DFT results

Compound; Symmetry; System; Method; Remark; Result
ordered PtS0.5Se0.5Te; Pm; ε_biax = -1% in the (001) plane; rev-vdW-DF2; -; atomic volume 22 A^3/atom
Bi2FeAlO6; R3; -; RPBE; -; magnetic moment per atom 0.5 μB per atom
O8ScTa2Y; P2; +2% strain applied along the [010] axis; PBEsol; -; "longest center-to-vertex distance in the Ta coordination polyhedron 2.180 Å; average transverse strain -0.452 %"
ordered WS1.5Te0.5; P3m1; -; PBEsol; doubtful: it includes the strain energy of another functional's geometry; formation energy -0.6 eV/atom
ordered Ge0.25Si0.75; Pmc21; shear strain of +6.75% between the [001] and [100] directions; PBEsol; -; calculated band gap 0.0 eV
ordered Mg0.4Cd0.2Zn0.4Te; Imm2; ε_biax = +1.5% in the (010) plane; PBE0+D3(BJ)-ATM; -; calculated band gap 2.8 eV
Al2B2BaO7; R32; +3% biaxial (0001) strain at constant perpendicular cell length; PBEsol; -; "mean distance to the closest neighbouring atom 1.589 Å; shortest O–neighbor distance in the first coordination shell 1.388 Å; longest center-to-vertex distance in the O coordination polyhedron 1.701 Å"
SnNCl; P3m1; -; GW (G₀W₀@PBE); -; calculated band gap 1.7 eV
ordered WSe0.5Te1.5; P3m1; -; PBEsol; doubtful: it includes the strain energy of another functional's geometry; formation energy -0.2 eV/atom
GeTi2SnO6; Fm-3m; -; SevenNet-l3i5 (machine-learned potential); -; atomic volume 12 A^3/atom
Cd3S2Se3TeZn3; P31m; -; PBE; without LO-TO splitting; highest-frequency Γ mode without LO–TO splitting 277 cm⁻¹
InAl2As2Sb; Imm2; -3% uniaxial strain along [001], other dimensions held; HSE06; -; calculated smallest valence-to-conduction band gap at the same k-point 1.243 eV